First-principles data

Task: estimate the PBEsol result for S interstitial at the 60° 1/2⟨110⟩ dislocation in Au (space group Fm$\bar{3}$m, #225) (1/2⟨110⟩(111) slip system, dislocation line along ⟨110⟩, one defect every 8.7 Å along the dislocation).
Answer: nearest-neighbor distance of S at the dislocation core 2.40 angstrom, Löwdin charge on S at the dislocation core -0.51 e, distance from the dislocation core center to the most stable site 2.6 angstrom and excess Voronoi volume of its most stable site in the clean dislocation core 2.9 %